Within HSE06 hybrid DFT, ScGaWO6 (space group P-31c) (remark: doubtful: it includes the strain energy of another functional's geometry) is found to have a formation energy of -2.5 eV/atom.
Ti4PdCu (space group P4/mmm) was studied in AM05 (remark: doubtful: it includes the strain energy of another functional's geometry), where its formation energy equals -0.3 eV/atom.